Computed values

GGA-PBEsol run on HfTa2NbC4 in I4/mmm finished: electronic DOS in a window of about ±0.2 eV centered on the Fermi energy = 0.286 states/eV per atom
GGA-PBE run on Co2Cu in I4/mcm, at 3 gigapascals finished: electronic DOS in a window of about ±0.2 eV centered on the Fermi energy = 1.125 states/eV per atom, spin polarization P close to the Fermi level = -71.54 %, maximum local spin moment = 1.693 μB